Relaxed structures from a DFT study of Au on Ga's site at the Ga core of the Lomer edge dislocation in GaAs (F-43m)

They can include metastable forms and reference structures, such as a clean host or a free molecule. Learned potentials proposed many of the starting structures, and made any amorphous part.

The defect in the dipole's cell (As280AuGa279, charge +2), relaxed in r2SCAN:
560
Lattice="19.9079 -20.1493 -2.0116 19.9108 20.1493 1.9971 0 0 16.0337" pbc="T T T"
Ga 19.948 -18.001 -0.008
As 22.042 -16.56 -0.009
As 18.073 -16.51 -0.01
Ga 24.434 -12.277 -0.009
Ga 20.445 -12.248 -0.01
Ga 16.553 -12.142 -0.011
Ga 12.639 -11.98 -0.01
As 26.507 -10.871 -0.008
As 18.536 -10.752 -0.011
As 22.456 -10.811 -0.01
As 10.62 -10.675 -0.01
As 14.644 -10.677 -0.012
Ga 8.613 -6.706 -0.007
Ga 12.641 -6.685 -0.016
Ga 16.523 -6.551 -0.014
Ga 20.376 -6.473 -0.01
Ga 24.386 -6.466 -0.009
Ga 28.473 -6.373 -0.009
Ga 32.584 -6.376 -0.009
As 10.621 -5.418 -0.01
As 6.725 -5.233 -0.004
As 14.525 -5.202 -0.025
As 18.374 -5.023 -0.011
As 22.328 -5.028 -0.007
As 26.363 -4.973 -0.009
As 34.695 -4.975 -0.011
As 30.53 -4.852 -0.01
Ga 8.814 -1.451 -0.006
Ga 12.605 -1.466 -0.024
Ga 5.485 -0.831 -0.002
Ga 19.669 -0.769 0.003
Ga 1.524 -0.747 -0.001
Au 15.323 -0.663 -0.009
Ga 23.728 -0.706 -0.006
Ga 37.319 -0.699 -0.014
Ga 27.824 -0.623 -0.01
Ga 33.233 -0.62 -0.013
As 19.552 -19.402 1.996
Ga 18.293 -15.095 1.994
Ga 22.257 -15.136 1.996
As 20.328 -13.67 1.993
As 24.342 -13.729 1.996
As 16.478 -13.518 1.993
Ga 18.543 -9.358 1.992
Ga 22.463 -9.366 1.994
Ga 26.502 -9.383 1.997
Ga 30.525 -9.391 1.998
Ga 10.623 -9.334 1.992
Ga 14.644 -9.336 1.993
As 8.606 -8.028 2.003
As 12.639 -8.018 1.991
As 16.588 -7.928 1.988
As 20.481 -7.899 1.993
As 24.468 -7.924 1.996
As 28.514 -7.868 1.996
Ga 10.635 -4.087 1.965
Ga 6.807 -3.891 2.01
Ga 14.478 -3.842 1.988
Ga 18.166 -3.627 2.013
Ga 22.148 -3.601 1.998
Ga 26.232 -3.519 1.995
Ga 34.831 -3.52 1.993
Ga 30.532 -3.359 1.994
As 5.114 -2.215 2.012
As 16.179 -2.162 1.97
As 20.068 -2.161 2.007
As 24.071 -2.119 1.998
As 36.993 -2.117 1.99
As 28.232 -2.022 1.995
As 32.831 -2.022 1.992
Ga 4.053 2.11 2.012
Ga 17.14 2.061 2.01
Ga 21.185 2.132 2.001
Ga 25.131 2.2 1.997
Ga 35.924 2.206 1.988
Ga 28.793 2.681 1.992
Ga 32.26 2.682 1.99
As 10.564 3.189 2.038
As 6.237 3.485 2.005
As 14.961 3.462 2.014
As 19.08 3.556 2.004
As 23.065 3.627 1.999
As 26.769 3.932 1.993
As 34.283 3.933 1.988
As 30.526 4.279 1.99
Ga 8.595 7.744 2.007
Ga 12.625 7.73 2.008
Ga 16.7 7.857 2.004
Ga 20.69 7.885 2.002
Ga 24.591 7.999 1.996
Ga 28.512 8.168 1.99
As 10.615 9.255 2.004
As 14.628 9.265 2.004
As 18.682 9.326 2.002
As 22.603 9.383 1.998
As 26.501 9.465 1.993
Ga 24.628 13.574 1.996
Ga 16.761 13.677 2.001
Ga 20.764 13.664 1.999
As 18.822 15.119 1.999
As 22.78 15.106 1.997
As 8.815 -2.562 2.084
As 12.45 -2.567 2.078
Ga 8.194 1.961 2.057
Ga 12.928 2.001 2.092
Ga 19.95 -18.001 4
As 22.043 -16.561 3.998
As 18.074 -16.51 3.998
Ga 24.434 -12.276 4
Ga 20.445 -12.248 3.998
Ga 16.553 -12.144 3.998
Ga 12.637 -11.98 3.997
As 26.506 -10.868 4.003
As 18.535 -10.752 3.996
As 22.456 -10.81 3.997
As 10.621 -10.673 3.997
As 14.644 -10.68 3.996
Ga 8.633 -6.685 4.003
Ga 12.612 -6.668 3.984
Ga 16.524 -6.567 3.995
Ga 20.39 -6.485 4.002
Ga 24.388 -6.466 4
Ga 28.474 -6.372 4
Ga 32.585 -6.375 3.999
As 10.62 -5.365 4.004
As 6.724 -5.237 4.018
As 14.531 -5.219 3.997
As 18.381 -5.047 4.009
As 22.331 -5.028 4.003
As 26.364 -4.972 4
As 34.696 -4.974 3.998
As 30.53 -4.851 3.999
Ga 11.843 -1.187 4.042
Ga 15.717 -0.865 3.993
Ga 5.537 -0.816 4.018
Ga 1.533 -0.742 4.009
Ga 19.701 -0.748 4.003
Ga 23.738 -0.702 4.001
Ga 37.322 -0.698 3.994
Ga 27.827 -0.622 3.999
Ga 33.234 -0.62 3.996
As 7.734 0.545 4.02
As 13.509 0.543 4.006
As 3.671 0.702 4.01
As 17.561 0.694 4.028
As 21.593 0.742 4.007
As 25.629 0.817 4.002
As 35.43 0.819 3.993
As 29.285 1.345 3.996
As 31.772 1.345 3.994
Ga 10.586 4.694 4.041
Ga 6.398 4.929 4.014
Ga 14.82 4.914 4.012
Ga 18.868 4.991 4.009
Ga 22.847 5.042 4.004
Ga 26.68 5.303 3.997
Ga 34.375 5.305 3.992
Ga 30.529 5.577 3.994
As 8.563 6.249 4.019
As 12.645 6.228 4.015
As 16.789 6.407 4.011
As 20.806 6.459 4.004
As 24.663 6.624 4
As 28.518 6.836 3.994
As 32.538 6.837 3.991
Ga 14.639 10.757 4.008
Ga 18.68 10.774 4.006
Ga 22.601 10.778 4.002
Ga 26.507 10.804 3.999
As 16.677 12.217 4.006
As 20.666 12.242 4.004
As 24.559 12.207 4.001
As 12.632 12.278 4.007
Ga 19.007 16.549 4.003
Ga 22.967 16.513 4.004
As 21.091 18.001 4.002
Ga 9.411 -1.18 4.053
As 19.553 -19.402 6.004
Ga 18.294 -15.096 6.002
Ga 22.26 -15.137 6.002
As 20.33 -13.672 6
As 24.347 -13.732 6.002
As 16.479 -13.519 6.002
Ga 18.543 -9.362 6
Ga 22.465 -9.37 6.003
Ga 26.5 -9.378 6.004
Ga 30.527 -9.389 6.004
Ga 10.621 -9.329 5.998
Ga 14.635 -9.334 5.997
As 8.608 -8.02 6.009
As 12.634 -8.01 5.993
As 16.586 -7.935 6.001
As 20.483 -7.906 6.005
As 24.466 -7.922 6.005
As 28.514 -7.867 6.004
Ga 10.616 -4.026 6.008
Ga 6.835 -3.857 6.012
Ga 14.403 -3.857 5.996
Ga 18.178 -3.634 6.008
Ga 22.141 -3.598 6.006
Ga 26.229 -3.519 6.004
Ga 34.831 -3.52 6.002
Ga 30.531 -3.359 6.003
As 8.792 -2.512 6.011
As 12.446 -2.514 6.009
As 5.113 -2.212 6.015
As 16.13 -2.216 6.025
As 20.058 -2.148 6.011
As 24.066 -2.117 6.007
As 36.992 -2.117 5.999
As 28.23 -2.022 6.003
As 32.831 -2.022 6
Ga 8.189 1.937 6.024
Ga 13.046 1.916 6.014
Ga 4.054 2.107 6.014
Ga 17.174 2.099 6.023
Ga 21.193 2.14 6.011
Ga 25.134 2.202 6.006
Ga 35.925 2.206 5.997
Ga 28.796 2.682 6
Ga 32.262 2.681 5.998
As 10.611 3.125 6.014
As 6.24 3.478 6.012
As 14.989 3.47 6.018
As 19.098 3.579 6.02
As 23.071 3.632 6.01
As 26.772 3.933 6.002
As 34.284 3.933 5.996
As 30.528 4.279 5.998
Ga 8.593 7.747 6.021
Ga 12.63 7.732 6.016
Ga 16.703 7.862 6.015
Ga 20.692 7.886 6.011
Ga 24.592 7.999 6.005
Ga 28.513 8.169 5.998
As 10.616 9.255 6.014
As 14.63 9.268 6.014
As 18.685 9.328 6.012
As 22.604 9.384 6.007
As 26.502 9.464 6.004
Ga 24.63 13.573 6.006
Ga 16.763 13.678 6.01
Ga 20.765 13.665 6.009
As 18.822 15.119 6.008
As 22.781 15.105 6.009
Ga 19.95 -18.001 8.007
As 22.043 -16.561 8.007
As 18.074 -16.51 8.007
Ga 20.446 -12.251 8.004
Ga 24.436 -12.279 8.005
Ga 16.55 -12.143 8.004
Ga 12.635 -11.981 8.005
As 26.507 -10.87 8.004
As 18.537 -10.757 8.002
As 22.458 -10.815 8.005
As 10.621 -10.671 8.003
As 14.641 -10.679 8.002
Ga 8.63 -6.675 8.011
Ga 12.601 -6.676 8
Ga 16.51 -6.563 8.001
Ga 20.385 -6.485 8.007
Ga 24.385 -6.465 8.009
Ga 28.473 -6.372 8.008
Ga 32.584 -6.374 8.008
As 10.618 -5.363 8.009
As 6.726 -5.224 8.013
As 14.509 -5.227 7.996
As 18.373 -5.046 8.008
As 22.325 -5.026 8.011
As 26.362 -4.972 8.008
As 34.696 -4.974 8.006
As 30.529 -4.851 8.007
Ga 9.4 -1.224 8.011
Ga 11.835 -1.232 8.011
Ga 5.549 -0.812 8.015
Ga 15.684 -0.818 8.012
Ga 1.536 -0.741 8.016
Ga 19.698 -0.747 8.017
Ga 23.736 -0.701 8.011
Ga 37.322 -0.698 8.003
Ga 27.826 -0.622 8.007
Ga 33.234 -0.62 8.004
As 7.749 0.537 8.014
As 13.485 0.532 8.017
As 3.674 0.7 8.015
As 17.559 0.695 8.024
As 21.59 0.742 8.015
As 25.628 0.817 8.01
As 35.43 0.82 8.001
As 29.285 1.346 8.004
As 31.772 1.345 8.003
Ga 10.611 4.654 8.016
Ga 6.404 4.925 8.014
Ga 14.821 4.914 8.02
Ga 18.876 5.002 8.023
Ga 22.85 5.046 8.014
Ga 26.682 5.304 8.005
Ga 34.376 5.304 8
Ga 30.53 5.576 8.002
As 8.579 6.23 8.015
As 12.648 6.222 8.018
As 16.791 6.407 8.02
As 20.811 6.465 8.02
As 24.665 6.626 8.01
As 28.52 6.837 8.002
As 32.539 6.837 7.999
Ga 14.641 10.759 8.017
Ga 18.682 10.774 8.017
Ga 22.601 10.775 8.014
Ga 26.511 10.81 8.006
As 16.679 12.218 8.015
As 20.667 12.242 8.014
As 24.559 12.207 8.012
As 12.633 12.279 8.015
Ga 22.972 16.521 8.012
Ga 19.008 16.551 8.012
As 21.09 18.002 8.01
As 19.552 -19.402 10.012
Ga 18.293 -15.095 10.01
Ga 22.257 -15.136 10.01
As 20.328 -13.67 10.01
As 24.343 -13.73 10.01
As 16.478 -13.518 10.01
Ga 18.545 -9.367 10.005
Ga 22.467 -9.371 10.009
Ga 26.503 -9.383 10.01
Ga 30.526 -9.391 10.011
Ga 10.618 -9.335 10.009
Ga 14.635 -9.336 10.006
As 8.608 -8.02 10.012
As 12.629 -8.019 10.004
As 16.589 -7.942 9.999
As 20.485 -7.909 10.008
As 24.468 -7.925 10.011
As 28.514 -7.868 10.011
Ga 10.618 -4.027 10.011
Ga 6.836 -3.857 10.014
Ga 14.404 -3.863 9.995
Ga 18.176 -3.637 10.01
Ga 22.139 -3.598 10.016
Ga 26.228 -3.519 10.012
Ga 34.83 -3.519 10.01
Ga 30.53 -3.359 10.011
As 8.792 -2.513 10.011
As 12.448 -2.517 10.009
As 5.113 -2.213 10.015
As 16.13 -2.219 9.998
As 20.055 -2.149 10.021
As 24.065 -2.118 10.015
As 36.992 -2.116 10.007
As 28.229 -2.022 10.012
As 32.83 -2.022 10.009
Ga 8.188 1.937 10.005
Ga 13.045 1.914 10.02
Ga 4.053 2.107 10.016
Ga 17.17 2.09 10.028
Ga 21.192 2.137 10.021
Ga 25.134 2.202 10.014
Ga 35.925 2.206 10.005
Ga 28.795 2.682 10.008
Ga 32.261 2.682 10.007
As 10.61 3.124 10.018
As 6.239 3.478 10.016
As 14.988 3.467 10.024
As 19.094 3.572 10.029
As 23.07 3.63 10.018
As 26.772 3.933 10.01
As 34.283 3.933 10.005
As 30.528 4.279 10.007
Ga 8.594 7.745 10.011
Ga 12.63 7.731 10.018
Ga 16.703 7.86 10.023
Ga 20.689 7.881 10.028
Ga 24.593 8 10.014
Ga 28.513 8.17 10.005
As 10.616 9.255 10.018
As 14.63 9.267 10.021
As 18.684 9.327 10.023
As 22.603 9.381 10.022
As 26.503 9.467 10.012
Ga 24.637 13.583 10.013
Ga 16.763 13.679 10.019
Ga 20.767 13.667 10.017
As 18.822 15.12 10.016
As 22.782 15.108 10.014
Ga 19.948 -18.001 12.015
As 22.041 -16.56 12.015
As 18.073 -16.509 12.015
Ga 24.434 -12.277 12.015
Ga 20.445 -12.248 12.015
Ga 16.553 -12.143 12.013
Ga 12.636 -11.979 12.015
As 26.507 -10.871 12.015
As 18.536 -10.752 12.014
As 22.457 -10.811 12.016
As 10.62 -10.673 12.015
As 14.644 -10.679 12.012
Ga 8.633 -6.684 12.018
Ga 12.608 -6.682 12.009
Ga 16.529 -6.578 12.001
Ga 20.388 -6.488 12.01
Ga 24.387 -6.466 12.016
Ga 28.473 -6.373 12.016
Ga 32.584 -6.375 12.016
As 10.621 -5.368 12.013
As 6.725 -5.236 12.009
As 14.527 -5.248 11.981
As 18.382 -5.052 12.006
As 22.328 -5.029 12.018
As 26.363 -4.972 12.016
As 34.695 -4.975 12.014
As 30.529 -4.852 12.015
Ga 9.411 -1.177 11.967
Ga 11.841 -1.187 11.971
Ga 15.711 -0.892 12.037
Ga 5.537 -0.816 12.012
Ga 19.697 -0.752 12.033
Ga 1.533 -0.742 12.022
Ga 23.736 -0.703 12.02
Ga 37.321 -0.698 12.011
Ga 27.826 -0.622 12.016
Ga 33.234 -0.62 12.013
As 7.733 0.545 12.008
As 13.511 0.539 12.028
As 3.67 0.702 12.021
As 17.551 0.679 12.03
As 21.59 0.739 12.023
As 25.628 0.816 12.018
As 35.43 0.82 12.01
As 29.285 1.345 12.012
As 31.771 1.345 12.012
Ga 10.587 4.691 11.992
Ga 6.399 4.928 12.015
Ga 14.818 4.909 12.027
Ga 18.86 4.977 12.04
Ga 22.846 5.04 12.024
Ga 26.68 5.304 12.014
Ga 34.375 5.305 12.009
Ga 30.528 5.577 12.011
As 8.564 6.247 12.012
As 12.645 6.226 12.021
As 16.788 6.402 12.03
As 20.8 6.449 12.037
As 24.661 6.623 12.019
As 28.518 6.839 12.01
As 32.537 6.838 12.008
Ga 14.64 10.757 12.025
Ga 18.681 10.774 12.026
Ga 22.603 10.78 12.021
Ga 26.511 10.812 12.015
As 16.677 12.218 12.023
As 20.666 12.242 12.021
As 24.56 12.21 12.016
As 12.633 12.278 12.023
Ga 22.972 16.522 12.017
Ga 19.007 16.552 12.02
As 21.09 18.002 12.017
As 8.817 -2.56 13.937
As 12.463 -2.58 13.918
Ga 12.925 1.991 13.94
As 19.549 -19.4 14.021
Ga 18.293 -15.095 14.019
Ga 22.257 -15.137 14.02
As 20.328 -13.67 14.019
As 24.344 -13.731 14.02
As 16.478 -13.517 14.019
Ga 18.542 -9.359 14.019
Ga 22.463 -9.366 14.02
Ga 26.502 -9.383 14.02
Ga 30.525 -9.392 14.021
Ga 10.622 -9.335 14.021
Ga 14.644 -9.336 14.015
As 8.605 -8.029 14.018
As 12.637 -8.02 14.014
As 16.589 -7.929 14.018
As 20.481 -7.899 14.021
As 24.468 -7.924 14.02
As 28.514 -7.869 14.02
Ga 10.637 -4.086 14.048
Ga 6.811 -3.89 14.016
Ga 14.483 -3.87 13.967
Ga 18.148 -3.629 13.996
Ga 22.14 -3.599 14.022
Ga 26.229 -3.52 14.021
Ga 34.831 -3.52 14.018
Ga 30.531 -3.36 14.019
As 5.116 -2.215 14.018
As 20.054 -2.164 14.028
As 24.066 -2.12 14.023
As 36.992 -2.117 14.015
As 28.23 -2.023 14.02
As 32.831 -2.022 14.017
Ga 8.194 1.959 13.973
Ga 4.053 2.11 14.018
Ga 21.182 2.127 14.031
Ga 25.129 2.2 14.023
Ga 35.923 2.207 14.013
Ga 28.792 2.681 14.016
Ga 32.259 2.682 14.016
As 10.565 3.184 13.996
As 6.237 3.485 14.024
As 14.955 3.457 14.032
As 23.061 3.625 14.029
As 26.768 3.932 14.018
As 34.282 3.934 14.014
As 30.525 4.279 14.015
Ga 8.595 7.743 14.023
Ga 12.625 7.729 14.027
Ga 16.7 7.857 14.033
Ga 20.69 7.885 14.031
Ga 24.59 7.999 14.021
Ga 28.512 8.169 14.016
As 10.615 9.255 14.027
As 14.628 9.264 14.029
As 18.682 9.326 14.03
As 22.603 9.384 14.025
As 26.501 9.465 14.016
Ga 24.631 13.575 14.02
Ga 16.762 13.678 14.027
Ga 20.765 13.666 14.025
As 18.821 15.12 14.023
As 22.781 15.106 14.019
As 16.16 -2.179 14.076
Ga 17.115 2.032 14.051
As 19.065 3.534 14.052
As 7.716 0.63 16.032
As 3.655 0.717 16.032
As 21.57 0.73 16.033
As 13.251 0.783 16.041
As 25.621 0.815 16.026
As 35.429 0.82 16.018
As 29.282 1.346 16.021
As 31.769 1.345 16.02
Ga 10.591 4.684 16.033
Ga 6.402 4.928 16.031
Ga 14.806 4.902 16.038
Ga 18.864 4.985 16.038
Ga 22.845 5.042 16.03
Ga 26.679 5.303 16.022
Ga 34.375 5.305 16.017
Ga 30.528 5.577 16.019
As 8.567 6.243 16.032
As 12.641 6.225 16.034
As 16.781 6.396 16.036
As 20.802 6.455 16.033
As 24.661 6.624 16.025
As 28.517 6.837 16.02
As 32.538 6.838 16.016
Ga 14.638 10.756 16.033
Ga 18.68 10.774 16.032
Ga 22.601 10.779 16.029
Ga 26.507 10.805 16.021
As 16.676 12.217 16.031
As 20.665 12.242 16.029
As 24.559 12.208 16.025
As 12.632 12.277 16.032
Ga 19.007 16.549 16.028
Ga 22.968 16.513 16.024
As 21.092 18.001 16.024
As 17.507 0.626 16.07
